Calculated properties

formula	symmetry	system	theory	remark	result
ZnHgCd2Te4	Pmm2	-	B1WC	-	mean atomic volume 32.3 A^3/atom
HfTaV2Ge2	P4mm	-	hybrid DFT (HSE06)	-	mean atomic volume 15.7 A^3/atom
W2SO5	P4mm	+0.5% biaxial strain in the (110) plane	DFT (PBEsol)	doubtful: it relaxed to a cell whose proportions differ from the given one's by over 8%	E_strain 0.561 meV per atom; mean biaxial stress (tension positive) 0.997 GPa
AlBP2	R3m	at 1.5 GPa	DFT (r2SCAN)	-	volume change -1.333 %
In6N2P2SbAs	P1	-	MACE-MPA-0 (machine-learned potential)	without LO-TO splitting	maximum zone-center phonon frequency (no LO-TO splitting) 462 cm^-1
AgCsAsCl6	C2	-	SevenNet-l3i5 (machine-learned potential)	-	formation energy from the elements -0.93 eV per atom
AlGa4AgSe8	P-42m	-	CAM-B3LYP	-	calculated E_g (direct) 4.261 eV
Sc2SbSe	R-3m	-	PET-OMat-S (machine-learned potential)	-	softest optical mode frequency at q = 0 (negative if unstable) 135.9 cm^-1
AlGa2YN4	Pm	-	DFT (PBEsol)	-	hole conductivity effective mass (directional harmonic mean) 1.734 mₑ; shear modulus (VRH average) 63.02 GPa; aggregate Young's modulus Y (VRH) 167.1 GPa; ν_VRH 0.326; longitudinal sound velocity v_l (polycrystalline) 6.894 km s⁻¹
Ti4GaSnN2	P-6m2	-	r²SCAN+SOC	-	density of states within about 0.2 eV of the Fermi energy 0.524 states/eV per atom
hexagonal delafossite CuScO2	-	-2% uniaxial strain along [1-100]	DFT (LDA)	-	E_strain 2.921 meV per atom; tension-positive uniaxial stress -3.818 GPa
ZnMgCd4Se5Te	Cm	-2% biaxial strain in the (001) plane	DFT (r2SCAN)	-	E_strain 4.742 meV per atom; mean biaxial stress (tension positive) -1.358 GPa
Sn3Zr5O16	P1	-	DFT (PBEsol)	-	mean atomic volume 11.1 A^3/atom
Mg3Zn3HfO8	C2/m	-	DFT (PBEsol)	-	Debye temperature Θ_D from the average sound velocity 521.1 K
AuAgRhSc	Pmmm	-	DFT (PBEsol)	-	ρ(300 K) 9.0 uOhm cm
Hf4CB3	P4/mmm	-	DFT (PBEsol)	-	softest optical mode frequency at q = 0 (negative if unstable) 86.39 cm^-1; basal-plane resistivity due to electron-phonon scattering at 300 K 7.334 uOhm cm; ρ_ph(300 K) along c 18.64 uOhm cm; λ 0.314; electron mean free path at 300 K 11.55 nm
GeSn2C3	P3m1	-	MACE-MPA-0 (machine-learned potential)	-	softest optical mode frequency at q = 0 (negative if unstable) 49.28 cm^-1
vanadium(IV) selenide (VSe2)	R3m	at 1 GPa	HSE06+D3(BJ)	-	maximum site-projected spin moment 1.154 Bohr magnetons
SrNa4As2	R-3m	-	DFT (r2SCAN)	-	mean atomic volume 25.4 A^3/atom
MoNb2Ta	Immm	on the lattice of HfNb2Mo	AM05	-	density of states within about 0.2 eV of the Fermi energy 1.012 states/eV per atom; ⟨v_F⟩ 4.458 10⁵ m/s
RuLiO3	Pmmm	on the lattice of RuAgO3	DFT (r2SCAN)	-	mean nearest-neighbour (NN) spacing 1.986 Å; mean Li-site bond distance (CN = 4) 2.287 Å
HgAu2SiS4	I-42m	-	PET-OMat-S (machine-learned potential)	-	formation energy from the elements -0.17 eV per atom
Na2Ga2OSe3	C2	-	DFT (r2SCAN)	-	effective mass of electrons 0.26 mₑ
TiSi3C4	P3m1	+2.4% uniaxial strain along [0001], other dimensions held	DFT (r2SCAN)	-	mean nearest-neighbour (NN) spacing 1.921 Å; shortest center-to-vertex distance in the C coordination polyhedron 1.905 Å; distance from carbon to the furthest atom in its first coordination sphere 2.125 Å